Calculated properties

crystal; space group; system; method; remark; aggregate shear-wave velocity VS [km s⁻¹]; elastic Debye temperature θD [K]; measured
InAl4PAs4; No. 44; -; PBEsol; -; 3.070; 356.2; -
RuAu7; No. 139; -; PBEsol; -; 0.977; 130.0; -
TaPt6Pb; No. 65; Cmmm order; PET-OMat-S (machine-learned potential); -; 1.698; 222.5; -
Rb2LiAlH6; No. 225; -; PBEsol; -; 2.791; 394.1; -
In4Al2PAs5; No. 156; -; r²SCAN; -; 2.619; 293.1; -
SrCaSnGeSe4; P1; -; PET-OMAD-S (machine-learned potential); -; 2.197; 242.5; -
fergusonite lutetium niobate; -; on the lattice of DyNbO4; r²SCAN; -; 2.810; 404.4; -
europium (Eu); No. 194; -; HSE12s; -; 1.066; 94.33; "Eu (Im-3m): transverse speed of sound 1.237 km/s (293 K); Eu (phase not stated): Debye temperature 118 K (from elastic constants, at 0 K)"
CrIr2Ni9; No. 123; on the lattice of CrFe2Ni9; r²SCAN; -; 3.122; 468.3; -
Cr6AlSi; No. 123; -; PBEsol; doubtful; 4.063; 589.8; -
ScCr2B6; No. 191; -; r²SCAN; -; 6.604; 1058; -
NaHgTe; C2/m; -; r²SCAN; -; 0.913; 94.46; -
SrZn2O3; No. 71; -; r²SCAN; -; 3.181; 458.4; -
RhCo5; No. 189; -; r²SCAN; -; 3.019; 448.9; -
VCoGe; No. 216; -; PBEsol; -; 3.568; 498.2; -
Cu2CdSiS3Se; Cm; -; PBEsol; -; 2.475; 307.3; -
PbCdF4; No. 12; on the lattice of PbCuF4; r²SCAN; -; 1.637; 221.6; -
Co2Cu3; R-3m; -; r²SCAN; -; 2.792; 417.0; -
YZrSbO6; No. 163; -; MACE-MPA-0 (machine-learned potential); -; 3.452; 479.0; -
LaSeH; No. 187; -; BEEF-vdW; -; 2.781; 335.9; -
NaRuFeP2; No. 22; F222 order; PET-OMat-S (machine-learned potential); -; 3.418; 458.3; -
Sr4BiBr5; No. 12; -; PBEsol; -; 1.403; 138.2; -
AuCu2GeTe4; P1; -; SevenNet-0 (machine-learned potential); -; 1.003; 111.7; -
HfPtGe; P63mc; -; r²SCAN; -; 2.116; 271.1; -
Ta2MnPd9; P4/mmm; -; r²SCAN; -; 2.662; 358.0; -
Mn3Cu5; No. 10; -; PBEsol; -; 2.721; 398.1; -
Ni3AuSn2; No. 156; -; MACE-MPA-0 (machine-learned potential); -; 2.056; 266.9; -
LaSnO2Br; No. 8; -; MACE-MPA-0 (machine-learned potential); -; 2.018; 242.1; -
TiCr2Pt9; No. 123; -; PBEsol; -; 2.500; 340.9; -
B2AsP; No. 115; -; r²SCAN; -; 6.069; 850.0; -
ThSnTe3; No. 11; -; PBEsol; -; 1.791; 185.3; -
MnCo2Ni9; No. 123; -; PBEsol; -; 3.444; 521.2; -